Computed values

Al4 Mo1 Ru1 (space group #65), (010) facet, 16.9 Å thick film
functional: PBEsol
mean distance to the nearest neighbour: 2.581 Å
distance between the film's outermost nuclei: 15.24 Å
shortest distance between two atoms: 2.532 Å